DFT results

## SiO2 on Si0.75Ge0.25(001) strained to Si, Si dangling bond (backed by two Si and one Ge, a model of the Pb1 centre) with added SH near the interface, 1.0 Å into the Si0.75Ge0.25 from interface 1
HSE06 results
remark: one site in one model; the site was built around H, so may be tight; a lower structure may be missing; the passivant also bonds to other atoms; its depth differs with its charge; not checked against measurements
passivation reaction energy (negative if exothermic) exchanging atoms with orthorhombic S8 and H2 molecules (Fermi level at mid-gap of Si0.75Ge0.25): -0.89 eV
ΔE_pass for H2S → 1/2 H2 passivation (exothermic < 0), E_F at midgap of Si0.75Ge0.25: -0.47 eV